Computed values

formula, symmetry, case, method, result
YV2Ru3, P4/mmm, -, r2SCAN+rVV10, DOS near EF (about ±0.2 eV) 0.790 states/eV per atom
LuHgPb, "P6₃/mmc, No. 194", -, hybrid DFT (HSE06), calculated VBM–CBM gap 0.00 eV
BiRuO₃, "Pm3̄m, No. 221", -, revTPSS, 589 nm reflectivity 49.62 %; refractive index n (λ = 589 nm) 2.048; extinction coefficient at 589 nm 2.640; refractive index n (λ = 193 nm) 2.012; extinction coefficient at 193 nm 2.361
Fe3B, Pnma, +2% biaxial strain in the (010) plane, DFT (PBEsol), distance from Fe to its farthest first-shell neighbor 2.119 Å; perpendicular strain ε⊥ along the (010) normal -1.315 %